We ran PBEsol on KSn [Cmcm] and found that its average DOS within approximately ±0.2 eV of the Fermi level is 0.462 states/eV per atom, its unscreened plasma energy averaged over polarisation directions is 2.510 eV and its (ρλ)_avg over directions is 37.82 10⁻¹⁶ Ω m².
We ran LDA on ZrHfC [R3m] and found that its average DOS within approximately ±0.2 eV of the Fermi level is 0.476 states/eV per atom and its Fermi velocity averaged over the Fermi surface is 4.038 10⁵ m/s.